Simulation summary

1. a-SiO2 (1.4 free OH nm⁻²), etch step (*O)3Si(OH) + HF(g) → (*O)2SiF(OH) + *OH (HF breaking the Si-O back bond, with a neighbouring group of the surface as the proton's relay), reacting Si initially has O nearest neighbors at 1.62, 1.64, 1.64 and 1.66 Å and loses its bond to the one at 1.64 Å, 1.45 nm² cell: HSE06-D3(BJ)//r2SCAN+rVV10 with a ωB97M-V cluster correction (remark: not checked against measurements; one patch of a glass that a learned potential made; one site of one small amorphous model; the surface is metastable, as it has a lower form) adsorption energy before reaction (negative if bound) -0.57 eV